Simulation summary

Task: estimate the DFT-r2SCAN result for ZnRh3Mg2(001) surface (Cmmm) (terminated by half a layer of Rh, with Mg2Zn beneath).
Answer: surface energy 2.0 J/m²

Task: estimate the DFT-r2SCAN result for Pd3B(100) surface (Pnma) (Pd-terminated, with B beneath).
Answer: surface energy 1.9 J/m²

Task: estimate the DFT-r2SCAN result for the (10-11) surface of D019 Ti3In (P63/mmc) (ending in 2 Ti over TiIn).
Answer: surface energy 2.0 J/m²

Q: What does DFT-r2SCAN give for the (10-1) surface of Na2Mn(NH2)4 (P21/c) (ending in H over H and Mn)?
A: The surface energy is 0.3 J/m².